Calculated properties

compound, symmetry, method, "plasma energy in r2SCAN, with any correction for spin-orbit coupling [eV]"
ordered Hf0.25Zr0.75N, "R-3m, rhombohedral", "the bands' velocities (r2SCAN, with PBEsol's spin-orbit correction)", 7.97
Ni2MgSb, "Fm-3m, cubic", "the bands' velocities (r2SCAN, with PBEsol's spin-orbit correction)", 5.69
Os2ZrSc, "Fm-3m, cubic", "the bands' velocities (r2SCAN, with PBEsol's spin-orbit correction)", 5.75
ordered Hf0.25Ti0.75N, "Cmmm, orthorhombic", "the bands' velocities (r2SCAN, with PBEsol's spin-orbit correction)", 6.94
Nb2Ta6Ti, "P-3m1, trigonal", "the bands' velocities (r2SCAN, with PBEsol's spin-orbit correction)", 4.47
Sc5Te8, C2/m, "the bands' velocities (r2SCAN, with PBEsol's spin-orbit correction)", 1.88
PdAsTe, "P2_13, cubic", "the bands' velocities (r2SCAN, with PBEsol's spin-orbit correction)", 4.01
Hf2BN, "Cmcm, orthorhombic", "the bands' velocities (r2SCAN, with PBEsol's spin-orbit correction)", 4.17